Calculated properties

rev-vdW-DF2 gives the reaction Ru(acac)3(g) + 8 O3(g) → Ru(s) + 15 CO2(g) + 21/2 H2(g) (acac: acetylacetonate) (remark: this method missed its lab check, putting depositions too far uphill) an electronic energy of reaction of -56.02 eV, a reaction free energy at 200 °C with each gas at 1 bar of -67.76 eV, a reaction free energy at 300 °C with each gas at 1 bar of -69.84 eV and a reaction free energy at 400 °C with each gas at 1 bar of -71.93 eV.
DD-PBE0 predicts that interstitial H in non-crystalline In-Zn oxide of metal ratio In:Zn = 1:3 (153-atom supercell, sample 2) (remark: a learned potential made the glass; the activation energy is too high, to judge by measurements) has a long-range diffusion barrier relative to the most stable site, q = +1 of 1.53 eV.
ωB97M-V/SMD//B3LYP-D4 with 12 explicit outer waters gives [Ce(H2O)9]⁴⁺ in the aqueous phase (tricapped trigonal prismatic, singlet) an average summed intrinsic atomic orbital charge of the outer-sphere waters of 1.21 e.
HSE gives osmium in an interstitial position in diamond cubic Si (#227) (most favourable atomic arrangement for each defect charge) a diagonal component of the isotropic elastic dipole tensor, P11 = P22 = P33 (charge state 0, positive for lattice expansion) of 0.8 eV.
LDA gives Ca2SnO4 (#61) a static dielectric constant ε0 (at 0 K) of 12.6.
ωB97M-V//r2SCAN+rVV10 gives the reaction O-H* + O-AlCl2* → (O)2AlCl* + HCl (later ligand exchange; following O-H* + AlCl3 → O-AlCl2* + HCl; the grafted Al is bonded to one O and one OH of the surface) on amorphous SiO2 with an areal OH density of 4.1 groups/nm² (in-plane supercell area 1.45 nm²) (remark: r2SCAN+rVV10 missed its lab check on barriers; one patch of a glass that a learned potential made) a reaction barrier of 1.34 eV.
LDA predicts that Pca21-phase Hf0.5Zr0.5O2 with calcium on 3.12% of its cation sites, 1.56% of its O sites vacant to compensate and a further 1.56% vacant without compensation (zero external stress, single Zr16Hf15CaO62 SQS cell, concerted ferroelectric switching via tetragonal geometry) (remark: not checked against measurements) has a ΔEsw (switching barrier) of 47.9 meV per formula unit, a total energy change on polarization reversal with the dopant configuration frozen of 21.9 meV per formula unit and a spontaneous polarization Ps (half the switched charge along c) of 51.4 μC/cm².
r²SCAN predicts that an In atom (bonded to 6 O; 3.53 Å from the defect) at an O vacancy holding one H (charge +1; as H on metal; the missing O was bonded to 1 In, 1 Ga and 2 Zn; nearest metals Ga at 1.9 Å, Zn at 2.4 Å, Zn at 2.5 Å, In at 2.8 Å and Ga at 3.3 Å) in a-InGaZnO4 model prepared by cooling at 270 K/ps (remark: such values missed their lab check, which had only other elements; a learned potential made the glass) has a ¹¹⁵In nuclear quadrupole coupling constant (C_Q) of 181 MHz and an asymmetry ηQ of the quadrupole coupling tensor of 0.85.
ωB97M-V//ωB97X-D3(BJ) predicts that SbO⁻ formation through loss of neutral OH in DEA to gaseous SbO(OH) (remark: not checked against measurements) has a 0 K thermochemical limit for the reaction of 2.14 eV.
LAK on r2SCAN geometries predicts that an In atom (bonded to 5 O; 3.15 Å from the defect) at interstitial H (charge -1; as a hydroxyl; nearest metals Zn at 2.4 Å, Zn at 2.5 Å, In at 2.6 Å, In at 2.6 Å and In at 3.1 Å) in amorphous indium gallium zinc oxide with an atomic ratio of In:Ga:Zn = 5:1:6 (remark: such values missed their lab check, which had only other elements; a learned potential made the glass; it may ionize in a larger cell; metals trap two of the electrons, and in HSE06 such forms are almost never as stable as charge +1; includes a lasting rearrangement of the glass; the sign means little, as η is near 1) has a ¹¹⁵In nuclear quadrupole coupling constant (C_Q) of -130 MHz.
rev-vdW-DF2//r2SCAN+rVV10 gives the reaction HfBr* + F* + SiBr4(g) → HfBr2* + SiFBr3(g) at the added Hf atom (originally bonded to 6 F) on HfF4(100) carrying one additional HfF4 formula unit (1.52 nm² slab cell) (remark: not checked against measurements) a reaction energy of the ligand's uptake of -0.23 eV.
B2GP-PLYP-D3(BJ)//ωB97X-D3(BJ) predicts that the gas-phase ion-pair formation e⁻ + NEt3 → CH3CH2N(CH2CH2)CH2CH3⁺ (rearranged) + H⁻ + e⁻ (parent molecule: triethylamine) (remark: not checked against measurements) has a 0 K thermochemical limit for the reaction of 8.03 eV.